Calculated properties

According to transition-state theory with Eckart tunneling on r2SCAN-D4//ωB97X-D3(BJ), the gas-phase ligand exchange Ta(CH3)3Cl2 + AlH3 → TaH(CH3)2Cl2 + AlH2(CH3) (remark: not checked against measurements; one step's saddle wasn't found in DFT; overstated, as the saddle lies below the reactants) has a log10 rate constant (cm3 molecule-1 s-1, 100 °C, high-P limit) of -9.4, a log10 rate constant (cm3 molecule-1 s-1, 200 °C, high-P limit) of -9.4, a log10 rate constant (cm3 molecule-1 s-1, 300 °C, high-P limit) of -9.7 and a log10 rate constant (cm3 molecule-1 s-1, 400 °C, high-P limit) of -10.0.
At the transition-state theory with Eckart tunneling on r2SCAN-D4//ωB97X-D3(BJ) level, the gas-phase protolysis Ir(acac)(CO)2 + H2O2 → Ir(OOH)(CO)2 + Hacac (Hacac: acetylacetone (enol), acac: acetylacetonate) (remark: the same calculation in ωB97M-V missed its lab check on rates; part of the path wasn't followed, so the barrier may be higher) shows a log10 rate constant (cm3 molecule-1 s-1, 100 °C, high-P limit) of -20.9, a log10 rate constant (cm3 molecule-1 s-1, 200 °C, high-P limit) of -18.3, a log10 rate constant (cm3 molecule-1 s-1, 300 °C, high-P limit) of -17.2 and a log10 rate constant (cm3 molecule-1 s-1, 400 °C, high-P limit) of -16.7.
According to transition-state theory with Eckart tunneling on ωB97M-V//ωB97X-D3(BJ), the gas-phase oxidative addition RhCp + CH3OH → RhH(CH3O)Cp (remark: this method missed its lab check on rates; needs a change of spin, so may be far slower; may be far slower at low pressure) has a log10 k (k in cm³ molecule⁻¹ s⁻¹, 100 °C, singlet path, high-pressure limit) of -17.4, a log10 k (k in cm³ molecule⁻¹ s⁻¹, 200 °C, singlet path, high-pressure limit) of -16.9, a log10 k (k in cm³ molecule⁻¹ s⁻¹, 300 °C, singlet path, high-pressure limit) of -16.5 and a log10 k (k in cm³ molecule⁻¹ s⁻¹, 400 °C, singlet path, high-pressure limit) of -16.2.
At the transition-state theory with Eckart tunneling on PBE0-D3(BJ)//ωB97X-D3(BJ) level, the Zn(C₂H₄)(C₂H₅) + H₂ abstraction channel of the gas-phase H + Zn(C₂H₅)₂ reaction shows a log10 rate constant (cm3 molecule-1 s-1, 100 °C, high-P limit) of -12.1, a log10 rate constant (cm3 molecule-1 s-1, 200 °C, high-P limit) of -11.7, a log10 rate constant (cm3 molecule-1 s-1, 300 °C, high-P limit) of -11.5 and a log10 rate constant (cm3 molecule-1 s-1, 400 °C, high-P limit) of -11.3.
According to transition-state theory with Eckart tunneling on r2SCAN-D4//ωB97X-D3(BJ), the gas-phase abstraction Ru(CH2CHCHCH2)(PhEt) + H → Ru(cyclo[C(CH2CH2)CHCHCHCHCH])(CH2CHCHCH2) + H2 (PhEt: ethylbenzene) (remark: not checked against measurements) has a log10 rate constant (cm3 molecule-1 s-1, 100 °C, high-P limit) of -12.8, a log10 rate constant (cm3 molecule-1 s-1, 200 °C, high-P limit) of -12.5, a log10 rate constant (cm3 molecule-1 s-1, 300 °C, high-P limit) of -12.2 and a log10 rate constant (cm3 molecule-1 s-1, 400 °C, high-P limit) of -12.0.
At the transition-state theory with Eckart tunneling on CCSD(T)//ωB97X-D3(BJ) level, BBr₃ + N₂H₄ → BBr₂NHNH₂ + HBr (gas-phase protonolysis) (remark: the same calculation in ωB97M-V missed its lab check on rates; overstated, as the saddle lies below the reactants; its basis overbinds saddles with such heavy atoms, so the barrier is probably too low) shows a log10 rate constant (cm3 molecule-1 s-1, 100 °C, high-P limit) of -12.5, a log10 rate constant (cm3 molecule-1 s-1, 200 °C, high-P limit) of -12.9, a log10 rate constant (cm3 molecule-1 s-1, 300 °C, high-P limit) of -13.1 and a log10 rate constant (cm3 molecule-1 s-1, 400 °C, high-P limit) of -13.2.
According to transition-state theory with Eckart tunneling on r2SCAN-D4//ωB97X-D3(BJ), the gas-phase oxidative addition Rh(MeCp) + Si2H6 → Rh(MeCp)(SiH3)2 (remark: the same calculation in ωB97M-V missed its lab check on rates; in ωB97M-V at 300 °C it's limited by collisions, so only an upper bound; needs a change of spin, so may be far slower; overstated, as the saddle lies below the reactants; may be far slower at low pressure; a path in another spin may be far faster) has a log10(k∞/cm³ molecule⁻¹ s⁻¹) at 100 °C on the triplet surface of -9.5, a log10(k∞/cm³ molecule⁻¹ s⁻¹) at 200 °C on the triplet surface of -9.4, a log10(k∞/cm³ molecule⁻¹ s⁻¹) at 300 °C on the triplet surface of -9.4 and a log10(k∞/cm³ molecule⁻¹ s⁻¹) at 400 °C on the triplet surface of -9.4.
At the transition-state theory with Eckart tunneling on PW6B95-D3(BJ)//ωB97X-D3(BJ) (ωB97X-V for some structures) level, the gas-phase ligand exchange WF6 + AlI3 → WF5I + AlFI2 (remark: not checked against measurements; part of the path wasn't followed, so the barrier may be higher) shows a log10 rate constant (cm3 molecule-1 s-1, 100 °C, high-P limit) of -17.3, a log10 rate constant (cm3 molecule-1 s-1, 200 °C, high-P limit) of -16.7, a log10 rate constant (cm3 molecule-1 s-1, 300 °C, high-P limit) of -16.3 and a log10 rate constant (cm3 molecule-1 s-1, 400 °C, high-P limit) of -16.0.